{"formula": "Ga3AlCdMgSe8", "sg": "R3m, No. 160", "xc": "DFT (PBEsol)", "ρ [g/cm^3]": 5.213, "mean NN distance [angstrom]": 2.572, "unit-cell edge length a [angstrom]": 7.683, "unit-cell parameter c [angstrom]": 18.78, "mean Se-site bond distance (CN = 4) [angstrom]": 2.587}
{"formula": "SbO2Br", "sg": "P4/mmm, No. 123", "xc": "r2SCAN meta-GGA", "remark": "doubtful: it includes the strain energy of another functional's geometry", "heat of formation [eV/atom]": -0.9}
{"formula": "ZnV3Li3O8", "sg": "C2/m, No. 12", "xc": "PBE+U", "largest atomic spin magnetic moment [Bohr magnetons]": 1.450}
{"formula": "Ti2V2GeSi", "sg": "P4mm", "xc": "DFT (PBE)", "calculated band gap [eV]": 0.0}